RbKI2 (Fm-3m)
functional: r2SCAN+rVV10
magnetic moment per atom: 0.00 μB per atom